SrPr3Te4 [Pm-3m] was studied in r²SCAN (remark: 4f moments left out), where its magnetic moment equals 0.0 μ_B/atom. Within r²SCAN, RhSm₂Sr₅ [R3̄m, rhombohedral] (remark: 4f moments left out) is found to have a magnetic moment of 0.1 μ_B/atom. Al₅CuRe₈ [P4/mmm, tetragonal] was studied in r²SCAN, where its magnetic moment equals 0.0 μ_B/atom. Within r2SCAN+rVV10, Ge2SbAs3 [P3m1] is found to have a magnetic moment of 0.0 μ_B/atom. CaMnAlF7 [P2/m] was studied in GGA-PBEsol, where its magnetic moment equals 0.0 μ_B/atom. Within r2SCAN+U, VCuCs₂O₅ [P2₁/m, monoclinic] is found to have a magnetic moment of 0.0 μ_B/atom. Within r2SCAN+U, MnBiPbO₄ [P2₁, monoclinic] is found to have a magnetic moment of 0.6 μ_B/atom. NaAlSi7P2 [P21/m] was studied in HSE, where its magnetic moment equals 0.0 μ_B/atom. Cd₂TeSe [P4̄m2, tetragonal] was studied in r2SCAN+rVV10, where its magnetic moment equals 0.0 μ_B/atom. Ga₂PSe [P3m1, trigonal] was studied in r2SCAN+rVV10, where its magnetic moment equals 0.0 μ_B/atom. Within PBE0, TiSr₂GeO₆ [Fm3̄m, cubic] is found to have a magnetic moment of 0.0 μ_B/atom. Within r2SCAN+D4, SbTeBr [Pnma, orthorhombic] is found to have a magnetic moment of 0.0 μ_B/atom. V2Be3Zn [P63/mmc] was studied in r²SCAN, where its magnetic moment equals 0.0 μ_B/atom. Within r²SCAN, CdSc8Hf3Zr4N16 [R3m] is found to have a magnetic moment of 0.0 μ_B/atom. TaAl₂Dy₄LiO₁₂ [P1̄, triclinic] was studied in r2SCAN+rVV10 (remark: 4f moments left out), where its magnetic moment equals 0.0 μ_B/atom. Within r2SCAN+U, Cu₄PbSrO₄ [P2/c, monoclinic] is found to have a magnetic moment of 0.0 μ_B/atom. Within r²SCAN, YGe₅ [Cmmm, orthorhombic] is found to have a magnetic moment of 0.0 μ_B/atom. GaS [R3̄m, rhombohedral] was studied in HSEsol, where its magnetic moment equals 0.0 μ_B/atom. Within r2SCAN+rVV10, Li₆BP₃O₈ [Pm, monoclinic] is found to have a magnetic moment of 0.0 μ_B/atom. Within r²SCAN, orthorhombic SiAs₂ is found to have a magnetic moment of 0.0 μ_B/atom. RuCrB₈ [Fdd2, orthorhombic] was studied in r²SCAN, where its magnetic moment equals 0.0 μ_B/atom. GeOF2 [Pna21] was studied in HSE, where its magnetic moment equals 0.0 μ_B/atom. Ta₂ScS₆ [P3̄1m, trigonal] was studied in r2SCAN+rVV10, where its magnetic moment equals 0.1 μ_B/atom. OsBeGe [P4/nmm] was studied in r²SCAN, where its magnetic moment equals 0.0 μ_B/atom.